Simulation summary

Calculations on NbNiRuPt [Pmmm] with r²SCAN yield a compression modulus of 261 GPa.
With r²SCAN, we obtain for MgZn3Se4 [P-43m] a compression modulus of 60 GPa.
With r²SCAN, we obtain for ScCoRhIn [F-43m] a compression modulus of 132 GPa.
With r²SCAN, we obtain for tetragonal Ti2MoB2 (titanium molybdenum boride) [P4/mbm, No. 127] a compression modulus of 228 GPa.
With r²SCAN, we obtain for CoGaSn [I4/mmm] a compression modulus of 107 GPa.
With r²SCAN, we obtain for monoclinic Fe3Ni7 intermetallic [C2/m, No. 12] a compression modulus of 206 GPa.
Calculations on tetragonal Sc2ZrGa2 intermetallic [P4/mbm, No. 127] with r²SCAN yield a compression modulus of 89 GPa.
Calculations on hexagonal Sc4AuGeC2 [P-6m2, No. 187] with r²SCAN yield a compression modulus of 110 GPa.
Calculations on La6C3F2 [C2/m] with r²SCAN yield a compression modulus of 65 GPa.
With r²SCAN, we obtain for WC-type zirconium monosulfide a compression modulus of 147 GPa.
Calculations on SrPd3CuB [P6/mmm] with r²SCAN yield a compression modulus of 120 GPa.
With r2SCAN+rVV10, we obtain for monoclinic CaLa5Bi6 intermetallic [C2/m, No. 12] a compression modulus of 49 GPa.